1. Hf3Ti on a-HfO2: DFT-r2SCAN (remark: a learned potential made the glass) vacuum WF of the gate electrode with the dielectric removed 3.534 eV, unrelaxed work of separation 4.137 J m⁻²
2. crystalline Pd3Zr on a-HfO2: DFT-r2SCAN (remark: a learned potential made the glass) vacuum WF of the gate electrode with the dielectric removed 3.947 eV, unrelaxed work of separation 3.060 J m⁻²
3. largely disordered Zr3Ti on a-ZrO2, with 7 O/nm² at the interface: DFT-r2SCAN (remark: a learned potential made the glass) vacuum WF of the gate electrode with the dielectric removed 3.479 eV
4. crystalline Hf3WC4 on a-HfO2: DFT-r2SCAN (remark: a learned potential made the glass) vacuum WF of the gate electrode with the dielectric removed 3.288 eV, unrelaxed work of separation 2.149 J m⁻²
5. crystalline HfMoC2 on a-Al2O3, with 2 O/nm² at the interface: DFT-r2SCAN (remark: a learned potential made the glass) vacuum WF of the gate electrode with the dielectric removed 4.727 eV, unrelaxed work of separation 3.365 J m⁻²
6. Tc3Pt on a-HfSiO4: DFT-r2SCAN (remark: a learned potential made the glass) vacuum WF of the gate electrode with the dielectric removed 4.393 eV, unrelaxed work of separation 1.309 J m⁻²
7. crystalline Nb3Mo on a-Al2O3, with 2 O/nm² at the interface: DFT-r2SCAN (remark: a learned potential made the glass) vacuum WF of the gate electrode with the dielectric removed 4.566 eV, unrelaxed work of separation 2.601 J m⁻²
8. crystalline Rh on amorphous HfSiO4: DFT-r2SCAN (remark: a learned potential made the glass) vacuum WF of the gate electrode with the dielectric removed 5.107 eV, unrelaxed work of separation 0.931 J m⁻²
9. crystalline HfTaC2 on a-ZrO2, with 4.5 O/nm² at the interface: DFT-r2SCAN (remark: a learned potential made the glass) vacuum WF of the gate electrode with the dielectric removed 5.001 eV
10. crystalline Nb3TaC4 on a-HfO2, with 2 O/nm² at the interface: DFT-r2SCAN (remark: a learned potential made the glass) vacuum WF of the gate electrode with the dielectric removed 5.486 eV, unrelaxed work of separation 3.492 J m⁻²
11. Os3Pt on a-HfO2: DFT-r2SCAN (remark: a learned potential made the glass) vacuum WF of the gate electrode with the dielectric removed 4.936 eV, unrelaxed work of separation 2.160 J m⁻²
12. crystalline Ni3Tc on a-Al2O3, with 7 O/nm² at the interface: DFT-r2SCAN (remark: a learned potential made the glass) vacuum WF of the gate electrode with the dielectric removed 5.908 eV, unrelaxed work of separation 1.920 J m⁻²
13. crystalline Mo3Tc on a-ZrO2, with 2 O/nm² at the interface: DFT-r2SCAN (remark: a learned potential made the glass) vacuum WF of the gate electrode with the dielectric removed 4.677 eV, unrelaxed work of separation 3.112 J m⁻²
14. crystalline MoTaC2 on a-Al2O3, with 7 O/nm² at the interface: DFT-r2SCAN (remark: a learned potential made the glass) vacuum WF of the gate electrode with the dielectric removed 5.462 eV
15. crystalline Zr3AlN4 on a-ZrO2: DFT-r2SCAN (remark: a learned potential made the glass) vacuum WF of the gate electrode with the dielectric removed 4.223 eV, unrelaxed work of separation 2.825 J m⁻²
16. Nb3Co on a-HfO2: DFT-r2SCAN (remark: a learned potential made the glass) vacuum WF of the gate electrode with the dielectric removed 3.871 eV, unrelaxed work of separation 3.015 J m⁻²